DFT results

According to r2SCAN meta-GGA, the point defect N$_\text{i}$ in Ga4 La1 Sr1 (No. 191) has a binding energy of a single interstitial N atom of 0.40 eV and a relaxation volume Ω$_{rel}$ of an interstitial nitrogen atom of 2.9 Å3.